| Compound | Symmetry | System | Theory | Remark | Result | experiment |
|---|---|---|---|---|---|---|
| CaPtZnAl2 | I4mm | neutral O interstitial, 25-atom cell | rVV10+U | - | density of states within about 0.4 eV of the Fermi level 0.437 states/eV per atom | - |
| orthorhombic Pt2CuAl | No. 47 | - | r2SCAN+SOC | - | density of states within about 0.4 eV of the Fermi level 0.245 states/eV per atom | - |
| orthorhombic TaRhNi2 | No. 38 | neutral carbon at an interstitial site (C_i), 32-atom cell | AM05 | - | density of states within about 0.4 eV of the Fermi level 0.530 states/eV per atom | - |
| orthorhombic V12CuGe3 | No. 47 | - | PBEsol | - | density of states within about 0.4 eV of the Fermi level 1.285 states/eV per atom | - |
| WTiMo2Se7S | P1 | far pair | TM | - | density of states within about 0.4 eV of the Fermi level 0.364 states/eV per atom | - |
| corundum-type vanadium sesquioxide | No. 167 | - | PBEsol | - | density of states within about 0.4 eV of the Fermi level 0.513 states/eV per atom; spin polarisation near the Fermi level 22.97 %; largest spin moment on one atom 0.870 μB | ordered moment 1.2 μB (for V) |
| MnFeAl2 | Fm-3m | neutral Fe-on-Al antisite, 32-atom cell | PBEsol | - | density of states within about 0.4 eV of the Fermi level 1.006 states/eV per atom; spin polarisation near the Fermi level -61.13 %; largest spin moment on one atom 2.077 μB | - |
| IrAl3 | P63/mmc | Sn substituting for Ir, 12.5% Sn | PBEsol | - | density of states within about 0.4 eV of the Fermi level 0.267 states/eV per atom | - |
| tetragonal NbZn2Al | No. 123 | neutral nitrogen at an interstitial site (N_i), 32-atom cell | PBEsol | - | density of states within about 0.4 eV of the Fermi level 0.294 states/eV per atom | - |
| tetragonal MgHf2Pd9 | No. 123 | lithium substitutional on palladium (Li_Pd) (site 2 of 4), 1 in 18 | r2SCAN+SOC | - | density of states within about 0.4 eV of the Fermi level 0.337 states/eV per atom | - |
| hexagonal Hf3Ti7Ga3Sb3 | No. 189 | indium substitutional on antimony (In_Sb), 1 in 6 | PBEsol | - | density of states within about 0.4 eV of the Fermi level 0.766 states/eV per atom | - |
| rhombohedral LaCuO3 | - | zirconium substitutional on copper (Zr_Cu), 1 in 8 | r2SCAN | doubtful: a missing or small moment may come from starting with too little spin, or none | density of states within about 0.4 eV of the Fermi level 0.244 states/eV per atom | - |
| monoclinic Sr2Ir3O8 | No. 12 | nitrogen substitutional on oxygen (N_O) (site 3 of 3), 1 in 16 | r2SCAN | - | density of states within about 0.4 eV of the Fermi level 0.307 states/eV per atom; spin polarisation near the Fermi level -17.60 %; net spin moment of the cell 1.007 μB; largest spin moment on one atom 0.447 μB | - |
| Mg2Y3 | P4/mmm | neutral Y interstitial, 40-atom cell | LDA | - | density of states within about 0.4 eV of the Fermi level 1.207 states/eV per atom | - |
| ZrMn6AlIn5 | P-6m2 | - | PBEsol | - | density of states within about 0.4 eV of the Fermi level 1.020 states/eV per atom; spin polarisation near the Fermi level -8.18 %; largest spin moment on one atom 2.377 μB | - |
| tetragonal MgAgCu2 | No. 119 | neutral copper-site vacancy (V_Cu) (site 2 of 2), 32-atom cell | HSE06 | - | density of states within about 0.4 eV of the Fermi level 0.235 states/eV per atom | - |
| rhombohedral Ir2CuAl4 | No. 166 | neutral copper-site vacancy (V_Cu), 49-atom cell | r2SCAN+SOC | - | density of states within about 0.4 eV of the Fermi level 0.269 states/eV per atom | - |
| tetragonal Ba3Ru2O7 | No. 139 | - | PBEsol | - | density of states within about 0.4 eV of the Fermi level 0.626 states/eV per atom; spin polarisation near the Fermi level -3.36 %; largest spin moment on one atom 0.465 μB | - |
| Ti4Ru5Si | P4/mmm | neutral Si-on-Ru antisite (site 3 of 3), 40-atom cell | vdW-DF-cx | - | density of states within about 0.4 eV of the Fermi level 0.395 states/eV per atom | - |
| TiMo2Ge6 | C222 | - | PBEsol | - | density of states within about 0.4 eV of the Fermi level 0.406 states/eV per atom | - |
| tetragonal Ca2AgIn5 | No. 139 | neutral antisite indium on the silver sublattice (In_Ag), 32-atom cell | LDA | - | density of states within about 0.4 eV of the Fermi level 0.475 states/eV per atom | - |
| SrPd6Si4 | P-6m2 | - | PBEsol | - | density of states within about 0.4 eV of the Fermi level 0.379 states/eV per atom | - |
| rhombohedral CoAg2Al2 | No. 160 | platinum substitutional on cobalt (Pt_Co), 1 in 7 | LDA | - | density of states within about 0.4 eV of the Fermi level 0.643 states/eV per atom; spin polarisation near the Fermi level -34.27 %; net spin moment of the cell 6.493 μB; largest spin moment on one atom 1.065 μB | - |
| trigonal Pt5S2Se3Te5 | No. 156 | - | rVV10 | - | density of states within about 0.4 eV of the Fermi level 0.360 states/eV per atom | - |
| HfPdAgAl | F-43m | Pb substituting for Al, 1 in 8 | HSE06 | - | density of states within about 0.4 eV of the Fermi level 0.283 states/eV per atom | - |
| CaZn2AlSi | I-4m2 | neutral Zn-on-Al antisite, 25-atom cell | LDA | - | density of states within about 0.4 eV of the Fermi level 0.243 states/eV per atom | - |
| Hf3Co4Si4 | Immm | neutral Co-on-Hf antisite (6-fold site), 33-atom cell | LDA | - | density of states within about 0.4 eV of the Fermi level 0.710 states/eV per atom; spin polarisation near the Fermi level -2.33 %; net spin moment of the cell 0.889 μB; largest spin moment on one atom 0.635 μB | - |
| tetragonal NbRu5NiAl5 | No. 119 | neutral nitrogen at an interstitial site (N_i), 24-atom cell | GAM | - | density of states within about 0.4 eV of the Fermi level 0.284 states/eV per atom | - |
| tetragonal La2Pd3AgP4 | No. 115 | arsenic substitutional on phosphorus (As_P) (site 3 of 3), 12.5% As | vdW-DF2 | - | density of states within about 0.4 eV of the Fermi level 0.411 states/eV per atom | - |
| rhombohedral Ni2CuAl4 | No. 160 | - | HSE06 | - | density of states within about 0.4 eV of the Fermi level 0.319 states/eV per atom | - |
| hexagonal TiNiGe | No. 189 | zinc substitutional on nickel (Zn_Ni), 11.1% Zn | TASK | doubtful: the average over energy may be far from the value at the Fermi level itself, and can even change the other way | density of states within about 0.4 eV of the Fermi level 0.568 states/eV per atom | - |
| cubic MgHfPtZn | No. 216 | aluminum substitutional on platinum (Al_Pt), 25% Al | r2SCAN | - | density of states within about 0.4 eV of the Fermi level 0.308 states/eV per atom | - |